Computed values

Task: estimate the MACE-MPA-0 (machine-learned potential) result for a 2D form of Sn2GeTe5Se.
Answer: E_f -0.08 eV per atom